| Crystal | Symmetry | System | Functional | Remark | Result |
|---|---|---|---|---|---|
| NaAg2BiBr6 | R3 | neutral O interstitial, 30-atom cell | DFT-r2SCAN | - | maximum change in position of a host atom 2.552 Å |
| ZrPdAg | P63/mmc | - | DFT-HSE06 | doubtful: it includes the strain energy of another functional's geometry | formation energy -0.47 eV atom⁻¹ |